Simulation summary

[GGA-PBEsol] SrPt2GaGe (P4/nmm): compression modulus = 106 GPa
[PET-MAD-S 1.6 (machine-learned potential)] WO3 (P4/nmm), Ga substituting for W, 1 in 8: substitution energy E_sub = 8.83 eV
[GGA-PBEsol] SmNi2Sb2 (P4/nmm) (remark: not the ground state): unit cell dimension a = 4.419 Å, lattice parameter c = 9.890 Å, ρ = 8.793 g cm⁻³, average distance from each atom to its closest neighbor = 2.654 Å, shortest nearest-neighbor distance = 2.477 Å
[rev-vdW-DF2] Nb2CSi (#194), (11-20) surface plane, film thickness 8.0 Å: N(E) within ~0.2 eV of E_F = 0.499 states/eV per atom
[HSE] CdB2 (#191): N(E) within ~0.4 eV of E_F = 0.177 states/eV per atom
[SCAN+rVV10] alpha-NbO2 (I41/a), neutral H interstitial, 48-atom cell, O-rich (remark: doubtful: it includes the strain energy of another functional's geometry): energy of formation = 0.93 eV
[HLE17] ordered In0.8Al0.2P0.8Sb0.2 (#8), (11-20) surface plane, film thickness 8.4 Å: E_vac − E_CBM = 4.68 eV
[GGA-PBEsol] RhCo3 (#221), (311) surface plane, film thickness 4.3 Å: average distance from each atom to its closest neighbor = 2.358 Å, slab thickness d between the centres of the outermost atoms = 3.132 Å, shortest nearest-neighbor distance = 2.320 Å
[SevenNet-0 (machine-learned potential)] Ca2Zn2PS2Cl (#44) (remark: doubtful: the cell and its end members may not have kept one structure): Ca4PS2Cl–Zn4PS2Cl mixing energy (I4/mmm endmembers as reference) = -2.444 meV atom⁻¹
[LDA] NbVGe2Sb2 (P4mm), Zr substituting for Nb, 1 in 4 (remark: doubtful: it includes the strain energy of another functional's geometry): substitution energy E_sub = -0.70 eV
[HSE] Co5Cu (#187) (remark: doubtful: the run may have ended in a false, metastable or unconverged electronic or spin state): N(E) within ~0.2 eV of E_F = 0.276 states/eV per atom, spin polarisation of the electronic states near the Fermi level = -18.71 %, maximum site-projected spin moment = 2.116 Bohr magnetons
[GGA-PBEsol] Pd2AgZn6 (#189), (10-10) surface plane, film thickness 19.2 Å: N(E) within ~0.2 eV of E_F = 0.316 states/eV per atom
[r²SCAN] Zr3CoNiSi3 (Amm2), Au substituting for Ni, 1 in 6: unit cell dimension a = 12.95 Å, lattice constant b = 3.846 Å, lattice parameter c = 10.06 Å, average of the 4 shortest interatomic distances from the doping site = 2.476 Å, relative change in volume per atom = 1.038 %
[HISS] ZnSnPSb (#9), (010) surface plane, film thickness 8.4 Å: calculated electronic band gap = 1.18 eV
[GGA-PBEsol] ordered WSSe0.5Te0.5 (#156), As_Te center (site 2 of 2), 1-in-6 replacement (remark: doubtful: it includes the strain energy of another functional's geometry): substitution energy E_sub = -0.02 eV
[GGA-PBEsol] cubic ZnO2 (Pa-3), boron at the zinc position, 1 in 8: total magnetic moment per cell = 1 Bohr magnetons, maximum site-projected spin moment = 0.265 Bohr magnetons
[GGA-PBEsol] W2Mo3AlN6 (#156), neutral V_W center (site 2 of 2), cell size N_atoms = 48: N(E) within ~0.4 eV of E_F = 0.520 states/eV per atom
[r²SCAN] Zr2TaSe6, neutral Ta_Zr center in a sheet, cell size N_atoms = 36: N(E) within ~0.4 eV of E_F = 0.387 states/eV per atom
[r²SCAN] LiAg3Cl4 (#121): calculated electronic band gap = 2.33 eV
[PBEsol+DMFT] Ba2CoMoO6 (#225), W_Mo center, 1-in-4 replacement: maximum long-time d-shell magnetic moment in the paramagnetic phase = 2.851 Bohr magnetons, maximum short-time (τ = 0) d-shell moment = 2.888 Bohr magnetons
[r²SCAN] Sr4NiPd3Se8 (#12) (remark: doubtful: the gap is so narrow that the bands may be inverted): hole eff. mass (directional harmonic avg.) = 2.871 m₀
[r²SCAN+SOC] Ta2PdSe6 (#12), neutral V_Ta center, 27-atom supercell, elemental reference states (remark: doubtful: it includes the strain energy of another functional's geometry): energy of formation = 5.45 eV
[PET-OMAD-S (machine-learned potential)] Ta5Rh (#123): softest optical mode frequency at q = 0 (negative if unstable) = 65.67 cm⁻¹
[HSEsol] InAlBP3 (Imm2), (010) surface, 7.4 Å film: calculated electronic band gap = 0.31 eV
[GGA-PBEsol] μ-Nb7Fe6: magnetic moment per atom = 0.46 μ_B/atom
[GGA-PBEsol] H6CoN2Cl2 (#74), neutral N_Cl center, cell size N_atoms = 44: mean outward NN displacement Δr around the defect = 0.011 Å, maximum host-atom displacement Δr_max = 0.465 Å
[r²SCAN] HfZr2C3 (I4/mmm), O substituting for C (next to 4 Hf and 2 Zr), 1 in 15 (remark: doubtful): substitution energy E_sub = -4.33 eV
[PET-OMat-S (machine-learned potential)] AgZn4 (#139): E_form = -0.01 eV atom⁻¹
[r²SCAN] Cd3Hg3S2Te4 (Pm), neutral Cu interstitial, 24-atom cell: maximum host-atom displacement Δr_max = 0.480 Å
[GGA-PBEsol] Ti3GaO (Cmcm), Zr substituting for Ti (site 2 of 2), 1 in 18: N(E) within ~0.4 eV of E_F = 0.664 states/eV per atom
[GGA-PBEsol] Pt2Pd5 (#12), neutral V_Pt center, cell size N_atoms = 28: N(E) within ~0.4 eV of E_F = 1.621 states/eV per atom
[BLYP] RuNi2Cu (#160), (11-20) surface plane, film thickness 3.8 Å: spin polarisation of the electronic states near the Fermi level = -45.35 %, maximum site-projected spin moment = 0.659 Bohr magnetons